BaHOBr [Pnma], (010) surface plane, 10.8 Å thick film; DFT-LDA; calculated lowest direct band-gap energy E$_{dir}$: 4.028 eV
Fr5Br4I [Immm], (100) surface, 5.2 Å film; r²SCAN+D3(BJ); calculated lowest direct band-gap energy E$_{dir}$: 4.120 eV
Ga4NP2As [Cm], (010) surface, 5.6 Å film; HSE12; calculated lowest direct band-gap energy E$_{dir}$: 1.594 eV
Y$_{3}$Sc$_{2}$AlN$_{6}$ [C2/m], (010) surface plane, 14.7 Å thick film; r²SCAN+rVV10; calculated lowest direct band-gap energy E$_{dir}$: 0.788 eV